Simulation summary

Q: What does rev-vdW-DF2 give for the reaction CH3NHC* → CH3NC* + H* on Ir(111) (remark: this method missed its lab check)?
A: The forward activation barrier from the adsorbed reactant is 1.28 eV.

Q: What does optB88-vdW//rev-vdW-DF2 give for the reaction CH3Cl* → CH3* + Cl* on Rh(111) (remark: the same calculation in rev-vdW-DF2 missed its lab check)?
A: The forward activation barrier from the adsorbed reactant is 0.83 eV and the transition-state energy relative to the gas-phase reactant is 0.19 eV.

Q: What does RPBE//rev-vdW-DF2 give for the reaction Ru(PhEt)(chd)* → Ru(cyclo[CH2CHCHCHCHCH])(PhEt)* + H* on Ru(0001) precovered with 10.1 H per nm² (1.59 nm² cell, PhEt: ethylbenzene, chd: 1,3-cyclohexadiene) (remark: the search may have missed a lower arrangement of the layer; the reactant is unbound in this method, so this means little)?
A: The forward activation barrier from the adsorbed reactant is 0.71 eV.

Q: What does rev-vdW-DF2 give for the reaction CH2CHCHCH2* → CH2CHCCH2* + H* on Mo(110) (remark: this method missed its lab check)?
A: The forward activation barrier from the adsorbed reactant is 0.35 eV and the transition-state energy relative to the gas-phase reactant is -2.55 eV.

Q: What does r2SCAN+rVV10//rev-vdW-DF2 give for the reaction Si(CH3)2(N(C(CH3)(NCH(CH3)2))(CH(CH3)2))* → Si(CH3)(N(C(CH3)(NCH(CH3)2))(CH(CH3)2))* + CH3* on Cu(111) (remark: the same calculation in rev-vdW-DF2 missed its lab check; a lower path, on which other bonds change too, may exist; the barrier may be too low, as DFT didn't follow the whole path)?
A: The forward activation barrier from the adsorbed reactant is 1.46 eV.

Task: estimate the r2SCAN+rVV10//rev-vdW-DF2 result for *HCO → *CH + *O over Ni(111) (remark: the same calculation in rev-vdW-DF2 missed its lab check).
Answer: forward activation barrier from the adsorbed reactant 0.91 eV

Q: What does r2SCAN+rVV10//rev-vdW-DF2 give for the reaction CH3C(CH2)(CH3)N* → CH3C(CH2)CH3* + N* on Si-terminated tetragonal MoSi2(112) (remark: the same calculation in rev-vdW-DF2 missed its lab check; the surface itself rearranges)?
A: The forward activation barrier from the adsorbed reactant is 0.87 eV.